Simulation summary

* Hf2NiSi2 (P4/mbm), neutral V_Si, 30-atom cell, μi = μi(pure element): r²SCAN+rVV10 (remark: doubtful: it includes the strain energy of another functional's geometry) formation energy 2.71 eV
* AgAlZr(11-20) (P-6m2), 6.7 Å thin film: DFT-LDA (remark: doubtful: it includes the strain energy of another functional's geometry) surface energy 1.94 J/m²